Simulation summary

## melt-quenched amorphous InGaZnO4 (quench rate 270 K/ps), Zn atom (bonded to 4 O; 2.28 Å from the defect) at interstitial H (charge -1; as a hydroxyl; nearest metals Zn at 2.3 Å, In at 2.5 Å, In at 2.6 Å, In at 2.7 Å and In at 2.9 Å)
HSE06 on r2SCAN geometries results
remark: such values missed their lab check; a learned potential made the glass; metals trap two of the electrons, and in HSE06 such forms are almost never as stable as charge +1
nuclear quadrupole coupling constant C_Q of ⁶⁷Zn: 27.9 MHz